Simulation summary

- Ni₃MoO₆ (space group R3), transition: Néel: r2SCAN+U fit to orders, Monte Carlo antiferromagnetic ordering temperature T_N by total-energy mapping 42 K